Calculated properties

[r2SCAN meta-GGA] Co2PtCu2 [Immm]: net magnetic moment μ = 0.79 μ_B/atom
[r2SCAN meta-GGA] SrMnZrN3 [P21/m], (010) surface, 9.9 Å film: net magnetic moment μ = 0.39 μ_B/atom